Calculated properties

1. (11-20) BaNiCu2 surface (R-3m), 6.2 Å thick film: PET-OMat-S (machine-learned potential) surface energy per unit area 0.88 J/m²
2. (0 0 1) MnNi2 surface (I41/amd), 21.5 Å thick film: MACE-MPA-0 (machine-learned potential) surface energy per unit area 2.01 J/m²
3. (1 1 0) VWPd4 surface (P4/mmm), 7.7 Å thick film: PET-OMAD-S (machine-learned potential) surface energy per unit area 2.23 J/m²
4. Ba3Pd2Zn4 (C2/m), (110) surface, 8.3 Å film: r2SCAN surface energy per unit area 0.69 J/m²
5. Zr6N2O (Pnnm), (001) surface, 19.5 Å film: LDA (remark: doubtful: it includes the strain energy of another functional's geometry) surface energy per unit area 2.44 J/m²
6. (0 1 0) SrRhZn surface (Pnma), 9.0 Å thick film: HSEsol+SOC (remark: doubtful: it includes the strain energy of another functional's geometry) surface energy per unit area 0.86 J/m²
7. IrRh4Al5 (P4/mmm), (110) surface, 8.4 Å film: SevenNet-l3i5 (machine-learned potential) surface energy per unit area 1.62 J/m²
8. Ir2Al8Ge (C2/m), (010) surface, 14.2 Å film: r2SCAN surface energy per unit area 1.32 J/m²
9. (0 1 0) CaAgSb surface (Pnma), 6.8 Å thick film: HSE06 (remark: doubtful: it includes the strain energy of another functional's geometry) surface energy per unit area 0.74 J/m²
10. (1 1 0) Au5Zn2Ga2 surface (C2/m), 7.8 Å thick film: r2SCAN (remark: doubtful: it includes the strain energy of another functional's geometry) surface energy per unit area 0.57 J/m²
11. (1 1 0) MnRhPtAl surface (F-43m), 6.4 Å thick film: PET-OMat-S (machine-learned potential) surface energy per unit area 1.56 J/m²
12. (10-10) SrMgPd2 surface (R-3m), 7.8 Å thick film: PBEsol surface energy per unit area 1.00 J/m²
13. (1 0 0) IrGe surface (Pnma), 8.3 Å thick film: LDA (remark: doubtful: it includes the strain energy of another functional's geometry) surface energy per unit area 2.48 J/m²
14. (0 1 0) PtNiCu2Al6 surface (Cm), 6.2 Å thick film: MS0 (remark: doubtful: it includes the strain energy of another functional's geometry) surface energy per unit area 1.52 J/m²
15. SrSeO4 (strontium selenate) (P21/c), (0 0 1)-oriented surface, 10.4 Å thick film: LAK (remark: doubtful: it includes the strain energy of another functional's geometry) surface energy per unit area 0.49 J/m²
16. (1 1 0) LaYAg2 surface (P4/mmm), 10.3 Å thick film: HSE06 (remark: doubtful: it includes the strain energy of another functional's geometry) surface energy per unit area 0.89 J/m²
17. (1 0 0) Cs2OsO2Cl4 surface (I4/mmm), 7.2 Å thick film: PBEsol surface energy per unit area 0.09 J/m²
18. (1 1 0) ordered PbSe0.75Te0.25 surface (P4/mmm), 15.5 Å thick film: r2SCAN surface energy per unit area 0.22 J/m²
19. (0 1 0) HfIrAl2 surface (Cmcm), 19.1 Å thick film: r2SCAN surface energy per unit area 1.95 J/m²
20. (1 0 1) PdAuAl4 surface (P4/mmm), 10.3 Å thick film: optB88-vdW (remark: doubtful: it includes the strain energy of another functional's geometry) surface energy per unit area 1.26 J/m²
21. Ba2Bi (I4/mmm), (100) surface, 10.4 Å film: LDA (remark: doubtful: it includes the strain energy of another functional's geometry) surface energy per unit area 0.62 J/m²
22. (1 0 0) TaSiP surface (P4/nmm), 8.5 Å thick film: mBEEF (remark: doubtful: it includes the strain energy of another functional's geometry) surface energy per unit area 2.03 J/m²
23. (10-11) Mg2Hf2Pt3 surface (R-3m), 7.8 Å thick film: PBEsol surface energy per unit area 1.87 J/m²
24. (10-10) CaAu2In surface (P63/mmc), 4.1 Å thick film: r2SCAN+SOC (remark: doubtful: it includes the strain energy of another functional's geometry) surface energy per unit area 1.04 J/m²